Computed values

V4S9Br4 (P4/nmm, No. 129) / r²SCAN+rVV10 / mean atoms-in-molecules (AIM) basin volume for V: 9.2 Å³ / mean atoms-in-molecules (AIM) basin volume for S: 24.9 Å³ / mean atoms-in-molecules (AIM) basin volume for Br: 33.3 Å³
Y3Ag4SnS8 (R-3m) / r2SCAN meta-GGA / mean atoms-in-molecules (AIM) basin volume for Ag: 18.8 Å³ / mean atoms-in-molecules (AIM) basin volume for Y: 14.3 Å³ / mean atoms-in-molecules (AIM) basin volume for Sn: 18.0 Å³ / mean atoms-in-molecules (AIM) basin volume for S: 25.4 Å³